DFT results

r2SCAN+rVV10 gives Li4CdP2 (Pmm2) a formation energy of -0.7 eV per atom. r2SCAN+U predicts that Pb2FeVO6 (Cm) has a largest atomic moment of 3.75 μB, a magnetisation of 0.00 T and a lead of parallel spins over the best other order of -78.5 meV per magnetic atom. r2SCAN+rVV10, from the optical spectrum gives Zn7Sb2 (R-3m) a plasma energy of the free electrons of 7.73 eV. r2SCAN+rVV10 gives Heusler Pd2TiAl a calculated band gap of 0.0 eV.